Simulation summary

Within DFT-r2SCAN, tetragonal La₂Pd₄As₃P (P4̄m2, tetragonal) is found to have an absorptive part of the interband relative permittivity at 3 eV of 12 and an absorptive part of the interband relative permittivity at 5 eV of 7.9.

ScHf4N5 (R-3m) was studied in DFT-r2SCAN, where its absorptive part of the interband relative permittivity at 3 eV equals 0.61 and its absorptive part of the interband relative permittivity at 5 eV equals 3.2.

Within DFT-r2SCAN, tetragonal LaPd₈ (I4/mmm, tetragonal) is found to have an absorptive part of the interband relative permittivity at 0.5 eV of 54, an absorptive part of the interband relative permittivity at 0.75 eV of 52, an absorptive part of the interband relative permittivity at 1 eV of 42, an absorptive part of the interband relative permittivity at 1.25 eV of 33, an absorptive part of the interband relative permittivity at 1.5 eV of 25 and an absorptive part of the interband relative permittivity at 2 eV of 18.

orthorhombic Sc₄GaCSb (Cmcm, orthorhombic) was studied in DFT-r2SCAN, where its absorptive part of the interband relative permittivity at 3 eV equals 14 and its absorptive part of the interband relative permittivity at 5 eV equals 8.1.